Calculated properties

Pd2Au5Hg2 in C2/m | SOGGA | DOS within ~0.4 eV of E_F: 0.332 states/eV per atom
Hf₂Pt₂InSb (110) in I4̄2d, 8.9 Å thick film | HSE06 hybrid DFT | theoretical band gap E_g: 0.00 eV
ordered Sb₂S₁.₅Te₁.₅ in P2/m, isolated sheet, layer count 1 | vdW-DF-cx | E_vac − E_VBM: 5.06 eV
BaPbFeNbO₆ in F4̄3m | MGGAC (remark: doubtful) | average electron effective mass: 0.79 mₑ
ordered Al₀.₅In₀.₅N in Cmmm | vdW-DF-cx | θ_D^el: 475.2 K
Al5P2AsSb2 in Imm2, (100) surface, 8.2 Å film | MS2 | E_vac − E_VBM: 5.57 eV
Ti₄Ni₂P₃ (010) in Amm2, 21.4 Å thick film | HSEsol (remark: doubtful: it includes the strain energy of another functional's geometry) | surface energy: 2.49 J/m^2
Ti₃Mo₂Ni in P4/mmm, hafnium substitutional on molybdenum, sublattice concentration 1/8 | DFT (PBEsol) | DOS within ~0.4 eV of E_F: 1.088 states/eV per atom
Gd₂CuO₄ (100) in I4/mmm, 7.7 Å thick film | r2SCAN meta-GGA | DOS within ~0.2 eV of E_F: 0.136 states/eV per atom | spin polarization near the Fermi level: -55.47 % | maximum local spin moment: 6.834 Bohr magnetons
USb2O6 in C2/m, neutral O vacancy (next to 1 Sb), 36-atom cell, from the pure elements | rVV10 | defect formation enthalpy ΔH_f: 3.72 eV
KAuS₃ (001) in C2/c, 13.8 Å thick film | r2SCAN+D3(BJ)-ATM | E_vac − E_VBM: 5.09 eV
Pb₃SnO₆ (112̄0) in R3̄, 5.9 Å thick film | DFT-LDA | theoretical minimum vertical band gap: 1.441 eV
Mg₄Pd₃In in P4/mmm | PET-OMat-S (machine-learned potential) (remark: doubtful: it relaxed to a cell whose proportions differ from the given one's by over 8%) | Voigt–Reuss–Hill shear modulus: 26.53 GPa | aggregate Young's modulus Y (VRH): 71.25 GPa | single-crystal elastic constant C11: 113.0 GPa | single-crystal elastic constant C12: 46.18 GPa | single-crystal elastic constant C13: 70.87 GPa | single-crystal elastic constant C33: 80.42 GPa
MgFe₆P₄ in P6̄m2, neutral oxygen interstitial, 33-atom simulation cell | DFT (PBEsol) | max. displacement of host atoms: 0.342 Å
MgCdCu₃Si in P6₃mc | r2SCAN meta-GGA | V/N: 14.2 Å3/atom
Mg₂In₃ (101̄1) in R3̄m, 11.5 Å thick film | r2SCAN+rVV10 | DOS within ~0.2 eV of E_F: 0.387 states/eV per atom
ordered Mg₀.₄Zn₀.₆S in I4̄m2 | HSE06 hybrid DFT | theoretical band gap E_g: 3.65 eV
Fe₂Ni₃ in C2/m | r2SCAN+rVV10 | ΔE_f: -0.07 eV/atom
FrAsH in C2/m, neutral vacant francium site, pure-element reservoirs, 36-atom supercell | HSE06 hybrid DFT (remark: doubtful: it includes the strain energy of another functional's geometry) | defect formation enthalpy ΔH_f: 1.56 eV
Mg₈In₆AlCd in I4/mmm | DFT (PBEsol) | ΔE_f: -0.10 eV/atom
La2Rh3Ge in P63/mmc, Sb substituting for Ge, 1 in 6 | HSE06 hybrid DFT | DOS within ~0.4 eV of E_F: 0.519 states/eV per atom
W2MnB2 in P4/mbm, neutral B interstitial, 30-atom cell, from the pure elements | DFT (PBEsol) (remark: not the ground state; doubtful: the cells may be in different spin or electronic states, so their differences needn't come from the stated change) | defect formation enthalpy ΔH_f: 1.52 eV
Ga₃Al₂P₄Sb in Imm2 | HSE06 hybrid DFT | V/N: 22.0 Å3/atom
AgZn₂AlO₄ in I4̄2m, lead substitutional on aluminum, sublattice concentration 1/4 | DFT (PBEsol) (remark: doubtful) | M_tot per cell: 0.087 Bohr magnetons | maximum local spin moment: 0.011 Bohr magnetons
ordered PtS₀.₇₅Se₁.₂₅ in Pm | PET-OMat-S (machine-learned potential) (remark: doubtful: it includes the strain energy of another functional's geometry) | ΔE_f: -0.36 eV/atom
MgLaYAl, (110)-cut slab, approximately 8 Å thick | mBEEF | theoretical band gap E_g: 0.00 eV
B-V2O5 in C2/c | r2SCAN meta-GGA (remark: doubtful) | average electron effective mass: 1.30 mₑ
Co₂Pt₂Cu₃ in C2/m | PET-OMat-S (machine-learned potential) | bulk modulus B_0: 173 GPa
ilmenite-type MgGeO₃, phosphorus substitutional on magnesium, sublattice concentration 1/8 | DFT (PBEsol) | M_tot per cell: 0.945 Bohr magnetons | maximum local spin moment: 0.234 Bohr magnetons
MgAg₂SnS₄ in P4̄2m, chlorine substitutional on sulfur, sublattice concentration 1/16 | DFT (PBEsol) | M_tot per cell: 0.926 Bohr magnetons | maximum local spin moment: 0.155 Bohr magnetons
HfNbTi₂O₈ (100) in Cmmm, 9.9 Å thick film | r2SCAN meta-GGA | surface energy: 1.07 J/m^2
Mg₃Zn₂Sn (110) in P4/mmm, 4.7 Å thick film | DFT-LDA (remark: doubtful) | DOS within ~0.2 eV of E_F: 0.284 states/eV per atom